PBEsol gives Si3CSn2 [P3m1] (at 2 GPa) a volumetric change of -3.067 %.
PBEsol predicts that WMoO6 [P4cc] (at 2.5 GPa) has a volumetric change of -3.349 %.
PBE predicts that CaSc2NbO6 [#155] (external pressure of 3 GPa) has a volumetric change of -2.658 %.
PBEsol predicts that Ta2O5 [#139] (external pressure of 4 GPa) has a volumetric change of -2.562 %.
PBEsol predicts that CoCuAl2 [#123] (external pressure of 7.5 GPa) has a volumetric change of -4.247 %.
PBEsol predicts that La2GaAlO6 [#123] (external pressure of 5 GPa) has a volumetric change of -2.327 %.
rev-vdW-DF2 predicts that GeBi2Te4 [#166] (external pressure of 4.5 GPa) has a volumetric change of -8.880 %.
PBEsol predicts that TiMoAlC [#164] (external pressure of 2 GPa) has a volumetric change of -1.149 %.
r2SCAN predicts that Hf3Mo3C2N4 [P-3m1] (at 20 GPa) has a volumetric change of -6.234 %.
rev-vdW-DF2 gives WTaSTe3 [#156] (external pressure of 4 GPa) a volumetric change of -7.667 %.
PBEsol predicts that Si5C4Ge [P3m1] (at 12 GPa) (remark: doubtful: the cell's symmetry or starting geometry may have kept it from a lower structure) has a volumetric change of -10.29 %.
PBEsol predicts that SiSn [#119] (external pressure of 6 GPa) has a volumetric change of -6.657 %.
PBE gives PbSnSbBi [#160] (external pressure of 0.5 GPa) a volumetric change of -1.472 %.
rev-vdW-DF2 gives MoVP2I2 [#187] (external pressure of 0.5 GPa) a volumetric change of -1.640 %.
PBEsol predicts that Ag2FBr [#38] (external pressure of 12 GPa) has a volumetric change of -16.27 %.
PBEsol predicts that rhombohedral Sb (external pressure of 1.5 GPa) has a volumetric change of -3.150 %.
PBEsol predicts that Ru (external pressure of 7.5 GPa) has a volumetric change of -2.022 %.
r2SCAN+D3(BJ) gives InBN2 [#146] (external pressure of 10 GPa) a volumetric change of -9.239 %.
LDA predicts that γ-TiH [#131] (external pressure of 2.5 GPa) has a volumetric change of -1.688 %.
r2SCAN gives Hf2ZrO6 [#139] (external pressure of 12 GPa) a volumetric change of -3.977 %.
PBE predicts that Hg2SeTe [#166] (external pressure of 0.5 GPa) has a volumetric change of -0.949 %.
PBE predicts that Li2TiMoO6 [#123] (external pressure of 10 GPa) has a volumetric change of -4.931 %.
PBE predicts that BaCaOSe [P4/mmm] (at 4.5 GPa) has a volumetric change of -7.406 %.
r2SCAN predicts that Ag2I3 [R-3c] (at 3 GPa) has a volumetric change of -7.425 %.